Simulation summary

Hf1 O4 Ti1 (#119) ((001) plane strained biaxially by +2%, remaining dimensions unchanged) was studied in PBE+U, where its calculated min. direct gap equals 2.643 eV.